Simulation summary

Calculations on SrCa2O3 (space group P-3m1) with PET-OMat-S (machine-learned potential) yield a C44 of 66.81 GPa, a νH of 0.222, a longitudinal acoustic velocity (polycrystalline average) of 6.838 km/s, a transverse sound velocity vt of the polycrystalline aggregate of 4.085 km/s and a ΘD (elastic) of 542.4 K. With HSE06, we obtain for InGaGe2O7 (space group Imma) a calculated bandgap energy of 2.9 eV. With HSE06, we obtain for AlAu3 (space group Pm-3m) a near-Fermi-level density of states (DOS, window half-width ≈ 0.2 eV) of 0.264 states/eV per atom and a mean Fermi velocity ⟨vF⟩ of 12.79 10⁵ m/s. Calculations on CoCuSn4 (space group P4/mmm) with HSE06 yield a near-Fermi-level density of states (DOS, window half-width ≈ 0.2 eV) of 0.294 states/eV per atom.